Q: What does r²SCAN give for an O atom (bonded to 2 In and 1 Ga; 2.69 Å from the defect) at an O vacancy holding two H (charge 0; as two H on metals; the missing O was bonded to 2 In and 1 Ga; nearest metals Ga at 1.8 Å, In at 2.3 Å, In at 2.4 Å, Ga at 3.2 Å and Ga at 3.4 Å) in amorphous InGaZnO4 of low density (5.24 g/cm³) (remark: not checked against measurements; a learned potential made the glass; with the core hole its sign may differ)?
A: The initial-state O 1s binding-energy shift (relative to its element's mean in the defect-free film) is 0.14 eV and the initial-state O 1s binding-energy shift (relative to the same atom without the defect) is 0.37 eV.